Calculated properties

## monoclinic Zn₃Cu₂Au₄ in C2/m, No. 12, (010) face, t_film = 5.7 Å
HISS results
work function Φ: 4.51 eV

## monoclinic Cr₂ScTe₄ in C2/m, No. 12, (001) face, t_film = 18.4 Å
DFT (LDA) results
work function Φ: 5.07 eV

## tetragonal Nb₇Ti in I4/mmm, No. 139, (100) face, t_film = 11.5 Å
DFT (LDA) results
work function Φ: 4.75 eV

## LaNiGe3 in I4mm, (100) surface, 6.6 Å film
DFT (LDA) results
work function Φ: 4.14 eV

## hexagonal Sc₂Se in P6₃/mmc, No. 194, (10-11) face, t_film = 8.9 Å
hybrid DFT (HSE06) results
work function Φ: 3.26 eV

## Zn₂Ni₂Ge, (10-10) thin film, thickness ≈ 14 Å, indices referred to the ordered cell, Pt substituted for the outermost Ni
DFT (r2SCAN) results
work function Φ: 4.74 eV

## CaRuCoAs2 in I-4m2, (100) surface, 7.9 Å film
OFR2 results
work function Φ: 4.18 eV

## cubic GaIrRuV in F-43m, No. 216, (110) face, t_film = 4.2 Å
DFT (r2SCAN) results
work function Φ: 4.76 eV

## Zr8Au in I4/mmm, (101) surface, 11.6 Å film
rev-vdW-DF2 results
work function Φ: 3.73 eV

## trigonal PtPdSb₂ in P-3m1, No. 164, (10-10) face, t_film = 14.3 Å
v2-sregTM results
work function Φ: 4.66 eV

## monoclinic Ag₂BrCl₃ in Pm, No. 6, two-dimensional structure, 3-layer slab
r2SCAN+D3(BJ) results
remark: doubtful
work function Φ: 7.01 eV

## Mo3InS3 in P63/m, (0001) surface, 11.1 Å film
DFT (PBEsol) results
remark: doubtful: the cells may differ in a second way, such as a distortion that only some of them made, so their differences needn't come from the stated change
work function Φ: 4.41 eV

## ZrPdGe in Pnma, (001) surface, 11.5 Å film
r2SCAN+D3(BJ)-ATM results
work function Φ: 3.56 eV

## Ti3CN2 in P4/nmm, (100) surface, 7.5 Å film
HSE12s results
work function Φ: 3.22 eV

## tetragonal AlFe₂Ti₃ in P4/mmm, No. 123, (101) face, t_film = 5.6 Å
MS0 results
work function Φ: 3.82 eV

## monoclinic NbCs₂Br₂I₄ in C2/m, No. 12, (110) face, t_film = 13.6 Å
DFT (r2SCAN) results
work function Φ: 3.81 eV

## Hf2Co4Ga3 in C2/m, (010) surface, 8.6 Å film
DFT (PBEsol) results
work function Φ: 4.37 eV

## Ti3Zn2Ga in P4/mmm, (110) surface, 5.9 Å film
DFT (LDA) results
work function Φ: 3.66 eV

## tetragonal AlCo₂Si in P4/mmm, No. 123, (110) face, t_film = 15.2 Å
DFT (r2SCAN) results
work function Φ: 4.95 eV

## orthorhombic Pd₃Se in Cmcm, No. 63, (100) face, t_film = 11.5 Å
DFT (PBEsol) results
work function Φ: 4.37 eV

## Sc3AgIn2 in P4/mmm, (110) surface, 4.7 Å film
hybrid DFT (HSE06) results
work function Φ: 3.72 eV

## orthorhombic NbSi₂C₃ in Imm2, No. 44, (100) face, t_film = 9.4 Å
DFT (PBEsol) results
work function Φ: 4.08 eV

## rhombohedral AlGa₂Rh₄Y in R-3m, No. 166, (10-10) face, t_film = 6.2 Å
hybrid DFT (HSE06) results
work function Φ: 3.87 eV

## tetragonal GeSiC in I-4m2, No. 119, (100) face, t_film = 8.3 Å
DFT (r2SCAN) results
work function Φ: 4.63 eV